Relaxed structures from a DFT study of an ordered alloy with Ti on 1 of 16 Ge sites in Ge (Fd-3m); neutral Ge15Ti cell of symmetry F-43m, in shear on (111) along [11-2]

They can include metastable forms, forms that only their symmetry keeps from distorting, and reference structures, such as a clean host or a free molecule. Many lattices were held, and may come from another functional.

The crystal with its guest (Ge15Ti), relaxed in RPBE with its shear strain held at 19.71% and its other strains free:
{"group": "Cm", "cell": {"a": 13.654, "b": 8.449, "c": 9.012, "beta": 130.25}, "sites": [["Ge", "2a", 0.3757, 0, 0.1278], ["Ge", "2a", 0.3797, 0, 0.6311], ["Ge", "2a", 0.3808, 0.5, 0.1345], ["Ge", "2a", 0.3854, 0.5, 0.6213], ["Ge", "2a", 0.4973, 0, 0.4961], ["Ge", "2a", 0.498, 0, 0.0001], ["Ge", "2a", 0.4988, 0.5, 0.4911], ["Ge", "4b", 0.1224, 0.2505, 0.1296], ["Ge", "4b", 0.1292, 0.2507, 0.6298], ["Ge", "4b", 0.245, 0.2504, 0.998], ["Ge", "4b", 0.2508, 0.2519, 0.5007], ["Ti", "2a", 0.4893, 0.5, 0.9818]]}

The crystal with its guest (Ge15Ti), relaxed in RPBE with its shear strain held at 20.68% and its other strains free:
{"group": "Cm", "cell": {"a": 13.609, "b": 8.457, "c": 9.04, "beta": 130.5}, "sites": [["Ge", "2a", 0.3742, 0, 0.1275], ["Ge", "2a", 0.3791, 0.5, 0.1283], ["Ge", "2a", 0.3811, 0, 0.6335], ["Ge", "2a", 0.3886, 0.5, 0.6202], ["Ge", "2a", 0.497, 0, 0.4956], ["Ge", "2a", 0.4975, 0, 0.0015], ["Ge", "2a", 0.4989, 0.5, 0.4854], ["Ge", "4b", 0.122, 0.2507, 0.1333], ["Ge", "4b", 0.1295, 0.2508, 0.6301], ["Ge", "4b", 0.2425, 0.2501, 0.9971], ["Ge", "4b", 0.2528, 0.2527, 0.5043], ["Ti", "2a", 0.49, 0.5, 0.9781]]}

The crystal with its guest (Ge15Ti), relaxed in RPBE with its shear strain held at 20.36% and its other strains free:
{"group": "Cm", "cell": {"a": 13.618, "b": 8.455, "c": 9.029, "beta": 130.4}, "sites": [["Ge", "2a", 0.3741, 0, 0.1273], ["Ge", "2a", 0.3791, 0.5, 0.1284], ["Ge", "2a", 0.3809, 0, 0.6333], ["Ge", "2a", 0.3884, 0.5, 0.6204], ["Ge", "2a", 0.497, 0, 0.4957], ["Ge", "2a", 0.4975, 0, 0.0015], ["Ge", "2a", 0.4987, 0.5, 0.4856], ["Ge", "4b", 0.1222, 0.2509, 0.1333], ["Ge", "4b", 0.1292, 0.2507, 0.6299], ["Ge", "4b", 0.2427, 0.2501, 0.9971], ["Ge", "4b", 0.2528, 0.2527, 0.5042], ["Ti", "2a", 0.4905, 0.5, 0.9789]]}
